According to r2SCAN+rVV10, Ge4Se3S [Pm] has an average electron effective mass of 0.30 m₀.
At the r²SCAN level, RbZnAlP2 [P3m1] shows a mean atomic volume of 22.9 Å^3/atom.
According to r2SCAN+rVV10, Na2 O7 Ti3 [P2₁/m, monoclinic] has a volumetric mass density of 3.50 g/cc, an energy above the convex hull of competing phases of 15 meV per atom and a cohesive energy per atom of 6.14 eV/atom. When it is measured, the density is 3.507 g/cm³.
According to PBEsol, Li1 Mg4 Sn2 [P4/mmm, tetragonal] has an E_f of -0.19 eV/atom.
At the r2SCAN+rVV10 level, Ac4 Sb1 Te7 [P-4m2, tetragonal] shows an E_f of -1.64 eV/atom.
According to r²SCAN, TlCaF3 [Pnma] has an E_f of -3.28 eV/atom.
At the r2SCAN, of the electrons alone level, Br1 Cl3 Pb2 [P2₁/m, monoclinic] shows an optical birefringence of 0.066 and a refractive index n of 2.248.
According to r²SCAN, Rh5 Y2 Zn2 [R-3m, rhombohedral] has a net magnetization of 0.00 μB/atom.
At the r²SCAN level, Cu16 O24 Si11 [P-4, tetragonal] shows a mean atomic volume of 13.8 Å^3/atom.
At the r²SCAN level, Ba2 O6 Te1 Tl1 [I4/m, tetragonal] shows a minimum plasma frequency over polarization directions of 2.80 eV, a solar absorptivity of a planar surface of 73 % and a visible light transmission (VLT) at 200 nm film thickness of 7 %.
According to r²SCAN, chalcopyrite CdGeP₂ has a volumetric mass density of 4.57 g/cc, an energy above the convex hull of competing phases of -18 meV per atom and a cohesive energy per atom of 3.10 eV/atom. Experimentally, it has a density of 4.48 g/cm³ (chalcopyrite).
At the r2SCAN, for the best-conducting or the mean polarisation level, Cu2 I2 K1 Sr2 [P-6m2, hexagonal] (wavelength: 633, thickness: 10) shows a lowest plasmon energy ħω_p (highest-conductivity or averaged polarization) of 11.01 eV and a photon energy at which the imaginary part of the interband dielectric function reaches 1 (highest-conductivity polarization or polarization average) of 0.89 eV.
At the r2SCAN+rVV10, for the best-conducting or the mean polarisation level, As1 Li1 Sb2 [P4/mmm, tetragonal] shows a lowest plasmon energy ħω_p (highest-conductivity or averaged polarization) of 4.94 eV.
At the HSE06 level, BaSi2B2O8 [P-3] shows a computed band gap of 7.14 eV.
At the r²SCAN level, F6 K3 Tl1 [Pn-3, cubic] (remark: without LO-TO splitting) shows a highest-frequency Γ mode without LO–TO splitting of 465 cm^-1.
According to r2SCAN+D4, Bi1 Cl3 [P6₃, hexagonal] has a net magnetization of 0.00 μB/atom.
According to HSE06, Mg2 O4 Si1 [Cmc2₁, orthorhombic] has a net magnetization of 0.00 μB/atom.
At the phonons alone in r2SCAN, at 300 K level, B1 Ca1 N1 Ni1 [P4/nmm, tetragonal] shows an electron MFP at 300 K from r²SCAN of 11.3 nm.
At the r2SCAN+rVV10 level, As3 K1 Mn4 [P4/mmm, tetragonal] shows a largest atom-resolved magnetic moment of 3.93 μB, a saturation magnetisation μ_0M_s of 0.00 T and an energy gain of the FM state over the most stable alternative spin configuration of -388 meV per magnetic atom.
At the DD-r2SCANH with spin-orbit coupling level, Ca1 Mg1 Mo2 O8 [P-3m1, trigonal] shows a difference between the lowest direct and fundamental band gaps (E_dir − Eg) in DD-r2SCANH of 0.13 eV.
At the r2SCAN+rVV10 level, NaCaTaSe2S2 [Pnma] shows a volumetric mass density of 3.99 g/cc, an energy above the convex hull of competing phases of 64 meV per atom and a cohesive energy per atom of 4.76 eV/atom.
According to r2SCAN+rVV10, Be1 H1 I1 [P2₁2₁2₁, orthorhombic] has a net magnetization of 0.00 μB/atom.
According to r²SCAN, Au1 Be1 Hf1 [P6₃/mmc, hexagonal] has an E_f of -0.39 eV/atom.
At the r2SCAN+rVV10 level, Ca1 I3 Rb1 [R3c, rhombohedral] shows a volumetric mass density of 3.84 g/cc and a cohesive energy per atom of 3.26 eV/atom.
According to DD-r2SCANH with spin-orbit coupling, As2 Ca1 O6 [P-31m, trigonal] has a difference between the lowest direct and fundamental band gaps (E_dir − Eg) in DD-r2SCANH of 0.29 eV.
According to r2SCAN+rVV10, Bi2ZrO4Cl2 [P4/mmm] has a computed smallest direct gap of 3.50 eV.
According to HSE06, LiCuS [R-3m] has a computed band gap of 1.13 eV. In experiments on LiCuS (phase not stated), the optical gap is 2.5 eV (forbidden direct transition assumed, sputtered film, optical transmission and reflection).
At the r²SCAN level, Cd1 F3 Tl1 [Pm-3m, cubic] shows an average electron effective mass of 0.62 m₀.
At the r2SCAN+rVV10 level, Hf4 N4 O1 [Cm, monoclinic] shows a volumetric mass density of 11.57 g/cc, a cohesive energy per atom of 7.64 eV/atom and an electronic density of states at the Fermi level N(EF) of 0.294 per eV per atom.
At the r²SCAN level, Na2 O3 Ti1 [C2/m, monoclinic] shows a net magnetization of 0.00 μB/atom.
At the HSE06 level, Ac1 O4 P1 [I4₁/a, tetragonal] shows a computed band gap of 7.41 eV.
At the anisotropic Eliashberg theory in PBEsol level, Ca1 N1 Pd1 [P4₂/mmc, tetragonal] shows a superconducting critical temperature Tc (anisotropic Migdal–Eliashberg) of 0.0 K.